When the aqueous cleavage of the Ga-As bond of Ga(OH)2(H2O)-AsH2 (a cluster model of GaAs) by acetic acid (3 further explicit waters, etchant at 1 mol/L, a path on which the metal first binds the new group) is calculated with ωB97M-V/SMD//B3LYP-D4 (remark: this method missed its lab check; includes the metal's uptake of water; the metal may hold too few waters), the reactant complex (RC) electronic energy relative to infinitely separated reactants is -70.4 kJ/mol, the electronic energy of the first transition state relative to the separated reactants (3 H transfers) is 27.6 kJ/mol, the electronic energy of the first intermediate relative to the separated reactants (with the bond whole and no new group other than water on the metal) is -31.4 kJ/mol, the electronic energy of the second transition state relative to the separated reactants (Ga-O forms and H transfer) is -15.0 kJ/mol, the relative electronic energy of intermediate 2 with the bond uncleaved and a new ligand other than water at the metal center (separated reactants = 0) is -51.8 kJ/mol and the relative electronic energy of TS3 (Ga-As scission, separated reactants set to zero) is -52.7 kJ/mol. We ran ωB97M-V/SMD//B3LYP-D4 on B–N bond scission in B(OH)2-NHSiH3, a molecular model of SiBN, via acidic hydrolysis with H3O⁺ in water (3 further explicit waters, etchant at 1 mol/L, associative path) (remark: this method missed its lab check) and found that its reactant complex (RC) electronic energy relative to infinitely separated reactants is -35.5 kJ/mol, its electronic energy of the first transition state (B-O bond formation) relative to the separated reactants is -20.2 kJ/mol, its electronic energy of the first intermediate (adduct) relative to the separated reactants is -48.7 kJ/mol, its electronic energy of the hydrogen-transfer transition state (TS2) referenced to the infinitely separated reactants is -38.1 kJ/mol, its electronic energy of the second intermediate (adduct) relative to the isolated reactants is -46.5 kJ/mol and its relative electronic energy of TS3 (B-N scission, separated reactants set to zero) is -26.5 kJ/mol. When the aqueous Si(OH)F2-OSiH3 + HF2⁻ reaction (Si–O cleavage, SiO2 cluster model) (1 further explicit water, etchant at 1 mol/L, associative path) is calculated with ωB97M-V/SMD//B3LYP-D4 (remark: this method missed its lab check; with so few waters the separated reactants lie too high, so the etchant seems too reactive), the reactant complex (RC) electronic energy relative to infinitely separated reactants is -45.4 kJ/mol, the E_el(TS1) − E_el(separated reactants) for Si–F bond formation with H transfer is -45.3 kJ/mol, the electronic energy of INT (adduct) relative to infinitely separated reactants is -70.7 kJ/mol, the ΔE(TS2, Si–O cleavage + H transfer) vs. separated reactants is -31.0 kJ/mol and the product complex (PC) electronic energy relative to infinitely separated reactants is -86.4 kJ/mol. When the aqueous oxidation of the Ge-Te bond of GeH2(OH)-TeGeH3 (a cluster model of GeTe) by Br2 (3 further explicit waters, etchant at 1 mol/L, multistep oxidation) is calculated with ωB97M-V/SMD//B3LYP-D4 (remark: this method missed its lab check), the reactant complex (RC) electronic energy relative to infinitely separated reactants is -22.4 kJ/mol, the electronic energy of the first transition state (Te-Br bond formation) relative to the separated reactants is -41.4 kJ/mol, the electronic energy of the intermediate relative to the separated reactants (with the bond whole) is -121.4 kJ/mol and the product complex (PC) electronic energy relative to infinitely separated reactants is -215.9 kJ/mol.